{"formula": "bixbyite In2O3", "sg": "Ia-3", "case": "Ga on In's site, on the In site with 6 O neighbours at a mean 2.18 Å, net spin 1 μB at charge +1 and 0 μB at charge 0", "xc": "HSE06 + one-dimensional multiphonon theory", "remark": "other routes probably dominate; such values missed their lab check badly, and real capture can be far faster", "electron capture cross section by direct multiphonon emission at room temperature for the defect in charge state +1 [cm²]": 5.1e-18, "electron capture cross section by direct multiphonon emission at 150 K for the defect in charge state +1 [cm²]": 6.5e-19, "electron capture cross section by direct multiphonon emission at 450 K for the defect in charge state +1 [cm²]": 1.9e-17, "electron capture coefficient Cn at room temperature by direct multiphonon capture, initial charge state +1 [cm³/s]": 1.3e-10, "activation energy of the electron capture cross-section near 300 K, charge state +1 [eV]": 0.09}
{"formula": "wurtzite GaN", "sg": "P6_3mc, No. 186", "case": "rhenium at the gallium position, net spin 1 μB at charge +1 and 0 μB at charge 0", "xc": "DD-r2SCAN + one-dimensional multiphonon theory with HSE06 coupling", "remark": "other routes probably dominate; such values missed their lab check badly, and real capture can be far faster", "electron capture cross section by direct multiphonon emission at room temperature for the defect in charge state +1 [cm²]": 1.4e-18}
{"formula": "monoclinic ZrO2", "sg": "P2_1/c, No. 14", "case": "mercury at the zirconium position, net spin 0 μB at charge +2 and 1 μB at charge +1", "xc": "HISS + one-dimensional multiphonon theory with HSE06 coupling", "remark": "the host also self-traps holes; such values missed their lab check badly, and real capture can be far faster", "direct multiphonon hole capture cross-section at room temperature, charge state +1 [cm²]": 1.1e-17}
{"formula": "diamond cubic Si", "case": "selenium substitutional adjacent to hydrogen at an interstitial site, net spin 0 μB at charge +1 and 1 μB at charge 0", "xc": "r2SCAN + one-dimensional multiphonon theory with HSE06 coupling", "remark": "depends on the cell's size; near or past the s-wave limit, so it only shows fast capture; such values missed their lab check badly, and real capture can be far faster", "electron capture cross section by direct multiphonon emission at room temperature for the defect in charge state +1 [cm²]": 9e-14}
{"formula": "monoclinic HfO2", "case": "technetium at the hafnium position, net spin 1 μB at charge -2 and 0 μB at charge -3", "xc": "HSE06 + one-dimensional multiphonon theory", "remark": "one charge is never the lowest (negative U); a lower electronic state was found; the carrier changes its orbital on the way; one vibration describes it poorly; such values missed their lab check badly, and real capture can be far faster", "electron capture cross section by direct multiphonon emission at room temperature for the defect in charge state -2 [cm²]": 1.2e-22, "electron capture cross section by direct multiphonon emission at 450 K for the defect in charge state -2 [cm²]": 1.2e-20, "electron capture coefficient Cn at room temperature by direct multiphonon capture, initial charge state -2 [cm³/s]": 1.1e-15, "activation energy of the electron capture cross-section near 300 K, charge state -2 [eV]": 0.34}
{"formula": "beta-Si3N4", "sg": "P63/m", "case": "P on Si's site next to interstitial H, net spin 0 μB at charge +2 and 1 μB at charge +1, in a metastable form at charge +2", "xc": "HSE06 + one-dimensional multiphonon theory", "remark": "a lower electronic state was found; it has rearranged away from the named sites; one charge is never the lowest (negative U); the pair isn't bound at some charges; the carrier changes its orbital on the way; one vibration describes it poorly; from an extrapolated curve; near or past the s-wave limit, so it only shows fast capture; such values missed their lab check badly, and real capture can be far faster", "electron capture cross section by direct multiphonon emission at room temperature for the defect in charge state +2 [cm²]": 3.8e-13, "electron capture cross section by direct multiphonon emission at 150 K for the defect in charge state +2 [cm²]": 7.6e-13, "electron capture cross section by direct multiphonon emission at 450 K for the defect in charge state +2 [cm²]": 2.5e-13, "electron capture coefficient Cn at room temperature by direct multiphonon capture, initial charge state +2 [cm³/s]": 5.3e-06, "activation energy of the electron capture cross-section near 300 K, charge state +2 [eV]": -0.03}
{"formula": "α-quartz SiO2", "case": "boron at the silicon position adjacent to hydrogen at an interstitial site, net spin 1 μB at charge -1 and 0 μB at charge -2", "xc": "HISS + one-dimensional multiphonon theory with HSE06 coupling", "remark": "one charge is never the lowest (negative U); it has rearranged away from the named sites; the pair isn't bound at some charges; one vibration describes it poorly; the repulsion is overstated; depends on where the coupling is taken; such values missed their lab check badly, and real capture can be far faster", "electron capture cross section by direct multiphonon emission at room temperature for the defect in charge state -1 [cm²]": 6.2e-18}
{"formula": "β-Ga2O3", "sg": "C2/m", "case": "vacancy of O next to a vacancy of O, on the O site with 3 Ga neighbours at a mean 1.87 Å and the O site with 3 Ga neighbours at a mean 1.87 Å, net spin 1 μB at charge +1 and 0 μB at charge 0, in a metastable form at charge +1", "xc": "r2SCAN + one-dimensional multiphonon theory with HSE06 coupling", "remark": "one charge is never the lowest (negative U); other routes probably dominate; such values missed their lab check badly, and real capture can be far faster", "electron capture cross section by direct multiphonon emission at room temperature for the defect in charge state +1 [cm²]": 1.9e-14}
{"formula": "InGaZnO4", "sg": "P2/m, No. 10", "case": "fluorine at an interstitial site adjacent to hydrogen at an interstitial site, with its cations ordered, net spin 1 μB at charge +1 and 0 μB at charge 0", "xc": "HSE06 + one-dimensional multiphonon theory", "remark": "the same atoms are lower as another defect; from an extrapolated curve; other routes probably dominate; such values missed their lab check badly, and real capture can be far faster", "direct multiphonon hole capture cross-section at room temperature, charge state 0 [cm²]": 1.4e-17, "direct multiphonon hole capture cross-section at 150 K, charge state 0 [cm²]": 6.4e-18, "direct multiphonon hole capture cross-section at 450 K, charge state 0 [cm²]": 1.9e-17, "Cp (300 K, direct multiphonon capture, defect charge q = 0 before capture) [cm³/s]": 1.1e-10, "Ea of the hole-capture cross-section σp(T) around 300 K (initial charge state q = 0) [eV]": 0.03}
{"formula": "alpha-Al2O3", "sg": "R-3c, No. 167", "case": "oxygen self-interstitial, net spin 0 μB at charge 0 and 1 μB at charge -1", "xc": "DD-r2SCAN + one-dimensional multiphonon theory with HSE06 coupling", "remark": "a lower electronic state was found; one charge is never the lowest (negative U); other routes probably dominate; such values missed their lab check badly, and real capture can be far faster", "direct multiphonon hole capture cross-section at room temperature, charge state -1 [cm²]": 2.8e-21}
{"formula": "wurtzite ZnO", "sg": "P63mc", "case": "N on O's site, net spin 2 μB at charge +1 and 1 μB at charge 0", "xc": "r2SCAN + one-dimensional multiphonon theory with HSE06 coupling", "remark": "one charge is never the lowest (negative U); one charge would lose its carrier to a band; from an extrapolated curve; other routes probably dominate; depends on where the coupling is taken; such values missed their lab check badly, and real capture can be far faster", "electron capture cross section by direct multiphonon emission at room temperature for the defect in charge state +1 [cm²]": 3.8e-22}
{"formula": "diamond-cubic Ge", "sg": "Fd-3m", "case": "N on Ge's site, net spin 1 μB at charge 0 and 0 μB at charge -1, in a metastable form at charge 0", "xc": "HISS + one-dimensional multiphonon theory with HSE06 coupling", "remark": "from an extrapolated curve; such values missed their lab check badly, and real capture can be far faster", "direct multiphonon hole capture cross-section at room temperature, charge state -1 [cm²]": 5e-14}